Calculated properties

According to harmonic transition-state theory on optB88-vdW//rev-vdW-DF2, CHCCHC_ad → 2 CHC_ad on Ru(0001) (remark: the same calculation in rev-vdW-DF2 missed its lab check on barriers) has a lg(k_fwd/s⁻¹) at 200 °C of 0.3, a lg(k_fwd/s⁻¹) at 300 °C of 2.7, a lg(k_fwd/s⁻¹) at 400 °C of 4.3 and a 300 °C reverse rate constant per site at unit coverages, log10(k/s⁻¹) of 2.0.